DFT results

r2SCAN+rVV10 gives a neutral silver vacancy in Ag₂SiTe₃ (Cmc2₁) a change in total supercell magnetisation on introducing a vacancy of 0.00 Bohr magnetons.

TDDFT on the F centre (PBE0, in an embedded cluster) predicts that Cl₂Li₄O (I4/mmm) has a TDDFT ⟨E_abs⟩ of the F center of 3.48 eV, a F-centre excitation energy (lowest band component, TD-DFT) of 3.46 eV and a TD-DFT splitting of the F-centre absorption band of 0.07 eV.

r2SCAN+rVV10 gives Bi₄InSe₇ (P3m1) a surface area fraction of the dominant form on the equilibrium crystal shape of 68 % and an elongation of the Wulff shape of 1.

rev-vdW-DF2 gives Al₂Bi₂Te₅ (P3̄m1) a cell volume per atom of 29.8 Å³/atom.

DFT (r2SCAN) gives the Cd₇Cu₁₆PbS₃₂Si₈(100) surface (Cm) an E_surf of 0.24 J m-2.

DFT (r2SCAN) gives AlBe₄Pt (F4̄3m) an elongation of the Wulff shape of 1, a Wulff shape flatness of 1, a surface area fraction of the dominant form on the equilibrium crystal shape of 44 %, a weighted surface energy of the Wulff shape of 1.597 J m-2, a formation energy at a particle size of 5 nm of -0.348 eV/atom and an ECS sphericity of 0.96.

r2SCAN+U gives Al₃BiCa₁₂Fe₄O₄₈Si₄Zr₈ (C2) a density of 4.29 g/cm^3 and a decomposition energy ΔE_d (compound minus competing phases) of 17 meV/atom.

DFT (r2SCAN) gives the (11-20) surface of Mg4ZnSe5 (R3m) an E_surf of 0.51 J m-2.